At the r2SCAN level, cubic VFeSb in F-43m shows a formation energy of -0.1 eV/atom.
At the r2SCAN+rVV10 with HSE06 band edges level, rhombohedral Al2O3 (0001) with a cubic K2SiF6 (111) overlayer shows a valence offset (film less substrate) of -3.61 eV and a conduction offset (film less substrate) of -1.61 eV.
According to r2SCAN+rVV10, the zinc-blende BeTe (110)/rhombohedral KNdS2 (0001) interface, fit 2 has a work of separation of 0.159 J/m², a shortest distance across of 3.46 Å and an interface dipole of 0.983 eV.
According to r2SCAN with HSE06 band edges, a film of BaCd on a-Al2O3 (remark: a learned potential made the glass; doubtful) has a hole barrier of 5.05 eV.
At the r2SCAN+rVV10 with HSE06 band edges level, P4/nmm PrOCl(001) on Cmcm Ta3N5(001) (remark: 4f levels left out) shows a valence offset (film less substrate) of -3.16 eV and a conduction offset (film less substrate) of 0.498 eV.
According to r2SCAN+rVV10 with HSE06 band edges, orthorhombic Pd7Se4 (010) on a hexagonal BN (0001) substrate (remark: this method failed a lab check: a barrier's change between two metals on one substrate) has an electron barrier of 2.97 eV and a hole barrier of 2.54 eV.
According to r2SCAN+rVV10, the zinc-blende ZnTe (110)/tetragonal InGaAs2 (100) [zincblende (110)] interface has a work of separation of 1.18 J/m², a shortest distance across of 2.40 Å and an interface dipole of -0.103 eV.
At the r2SCAN with hybrid band edges level, the a-Al0.6Ho0.4O1.5/GaN heterojunction (remark: a learned potential made the glass; 4f levels left out) shows a hole barrier of 1.04 eV.